Computed values

## CuRu2Nb [P4/mmm]
PET-OMat-S (machine-learned potential) results
bulk modulus B: 217 GPa